{"formula": "TiCo2Pt", "sg": "#123", "case": "platinum-site gold (Au_Pt), 12.5% Au substitution", "xc": "PBEsol", "DOS within ~0.4 eV of EF [states/eV per atom]": 0.975, "spin polarization ratio near the Fermi energy [%]": -37.37, "net spin magnetization integrated over the cell [μB]": 11.18, "maximum local spin moment [μB]": 0.892}
{"formula": "KCoCl3", "case": "(10-10) film, about 12 Å thick (on the ordered crystal's own axes), with Na for the outermost K", "xc": "PBEsol", "E_vac − EF [eV]": 5.18}
{"formula": "Sc6Ir5", "sg": "#71", "xc": "BEEF-vdW", "enthalpy of formation [eV per atom]": -0.96}
{"formula": "Sc4TiIn5", "sg": "P4/mmm", "case": "(110) surface, 8.8 Å film", "xc": "r2SCAN+rVV10", "E_vac − EF [eV]": 3.93}
{"formula": "BiSF (11-20)", "sg": "#186", "case": "thickness t = 8.1 Å", "xc": "HSE06", "electron affinity [eV]": 3.27}
{"formula": "TiNbC", "sg": "#160", "case": "neutral interstitial titanium (Ti_i), 24-atom supercell, referenced to the pure elements", "xc": "mBEEF", "remark": "doubtful: it includes the strain energy of another functional's geometry", "ΔEf [eV]": 4.54}
{"formula": "Rh4Pd", "sg": "Immm", "case": "(001) surface, 13.5 Å film", "xc": "r2SCAN", "E_vac − EF [eV]": 4.78}
{"formula": "Mg2Cd3S3Te2", "sg": "#8", "case": "sulfur-site arsenic (As_S) (site 2 of 3), 1 in every 9 substituted", "xc": "HSE06", "remark": "doubtful: it includes the strain energy of another functional's geometry", "ΔE_sub [eV]": 2.26}
{"formula": "CaGa4", "sg": "#12", "xc": "PBEsol", "enthalpy of formation [eV per atom]": -0.40}
{"formula": "Mg2Zn3S5", "sg": "#44", "xc": "PBEsol", "calculated widest gap in the density of states around EF [eV]": 2.432, "calculated gap between the highest occupied and lowest unoccupied levels [eV]": 2.432}
{"formula": "SrMnAsO6", "sg": "#149", "case": "neutral interstitial oxygen (O_i), 27-atom supercell, referenced to the pure elements", "xc": "AM05", "remark": "doubtful: it includes the strain energy of another functional's geometry", "ΔEf [eV]": 1.53}
{"formula": "W4B3 (110)", "sg": "#12", "case": "thickness t = 11.8 Å", "xc": "r2SCAN", "avg. NN distance rNN [Å]": 2.050, "separation of the film's two opposite outermost atomic planes [Å]": 10.89, "smallest interatomic separation [Å]": 1.734}
{"formula": "Mg2RhAl3", "sg": "#166", "xc": "HSE06", "DOS within ~0.4 eV of EF [states/eV per atom]": 0.276, "shear modulus (VRH average) [GPa]": 63.03, "Young's modulus (Voigt–Reuss–Hill average) [GPa]": 155.8, "C11 [GPa]": 166.2, "C12 [GPa]": 54.76, "C13 [GPa]": 55.88}
{"formula": "IrRhGe4", "sg": "I41/amd", "case": "(110) surface, 8.3 Å film", "xc": "r2SCAN", "E_vac − EF [eV]": 4.73}
{"formula": "Pt2Al3", "sg": "#164", "case": "platinum-site magnesium (Mg_Pt), 1 in every 18 substituted", "xc": "HSE06", "DOS within ~0.4 eV of EF [states/eV per atom]": 0.153}
{"formula": "Ta2NbMoS8", "sg": "#25", "case": "neutral sulfur vacancy (V_S) (next to 1 Nb and 2 Ta), 24-atom supercell", "xc": "r2SCAN+D3(BJ)", "avg. 1NN radial relaxation around the defect (+ outward, − inward) [Å]": 0.147, "maximum host-atom displacement Δr_max [Å]": 0.402}
{"formula": "Ba3Ca (11-20)", "sg": "#187", "case": "thickness t = 6.3 Å", "xc": "HSE06", "calculated band gap [eV]": 0.00}
{"formula": "MnZnSnSe4", "sg": "#74", "case": "zinc-site aluminum (Al_Zn), 1 in every 4 substituted", "xc": "r2SCAN", "DOS within ~0.4 eV of EF [states/eV per atom]": 0.213, "spin polarization ratio near the Fermi energy [%]": 24.31, "net spin magnetization integrated over the cell [μB]": 19.3, "maximum local spin moment [μB]": 4.467}
{"formula": "ZnMnAsO", "sg": "#99", "xc": "r2SCAN", "a-axis length [Å]": 3.911, "lattice constant c [Å]": 9.351}
{"formula": "Nb2Sn3", "sg": "Cmce", "case": "(010) surface, 10.1 Å film", "xc": "HSE06", "E_vac − EF [eV]": 4.88}
{"formula": "MgV5Ru6 (001)", "sg": "#71", "case": "thickness t = 12.6 Å", "xc": "r2SCAN+rVV10", "remark": "doubtful: it includes the strain energy of another functional's geometry", "E_surf [J/m2]": 3.17}
{"formula": "Y6AsP4Bi", "sg": "#12", "xc": "PBEsol", "enthalpy of formation [eV per atom]": -1.50}
{"formula": "BaNiSe2O8", "sg": "R-3", "case": "Br substituting for O (3-fold site), 1 in 32", "xc": "GAM", "net spin magnetization integrated over the cell [μB]": 8.999, "maximum local spin moment [μB]": 1.592}
{"formula": "Sn2GeSi2", "sg": "C2/m", "case": "In substituting for Ge, 1 in 6", "xc": "HSE06", "remark": "doubtful: the cell isn't fully relaxed", "ΔE_sub [eV]": 0.81}
{"formula": "ZrTiN (010)", "sg": "#12", "case": "thickness t = 4.7 Å", "xc": "r2SCAN+rVV10", "DOS within ~0.2 eV of EF [states/eV per atom]": 0.748}
{"formula": "ZrSeS", "sg": "#74", "xc": "r2SCAN", "Se–neighbour distance averaged over the 3 closest atoms [Å]": 2.698}
{"formula": "Heusler TiCo2Al (110)", "sg": "#225", "case": "thickness t = 8.1 Å", "xc": "PBEsol", "magnetic moment per atom [Bohr magnetons per atom]": 0.00}
{"formula": "Ca8PtIn2 (001)", "sg": "#12", "case": "thickness t = 20.2 Å", "xc": "AM05", "E_vac − EF [eV]": 1.88}
{"formula": "trigonal Se", "sg": "P3121", "case": "Mg substituting for Se, 3.7% Mg", "expt.": "undoped Se (P3121): band gap 1.8 eV (0 K)", "xc": "rVV10", "calculated widest gap in the density of states around EF [eV]": 0.303, "calculated gap between the highest occupied and lowest unoccupied levels [eV]": 0.303}
{"formula": "Ir2InO6", "sg": "P-31m", "xc": "SevenNet-l3i5 (machine-learned potential)", "remark": "doubtful: the cell is unstable against strain in DFT", "bulk modulus B [GPa]": 131}
{"formula": "Ta3MoSi2", "sg": "#42", "case": "neutral tantalum vacancy (V_Ta) (next to 3 Mo, 4 Si and 8 Ta), 36-atom supercell, referenced to the pure elements", "xc": "r2SCAN", "ΔEf [eV]": 3.39}
{"formula": "Ba4Rh2Ag", "sg": "#122", "case": "silver-site gold (Au_Ag), 1 in every 4 substituted", "xc": "r2SCAN", "a-axis length [Å]": 9.828, "lattice constant c [Å]": 9.484, "average distance from the impurity site to the 8 nearest atoms [Å]": 3.436, "ΔV/V (per-atom volumes) [%]": -0.487}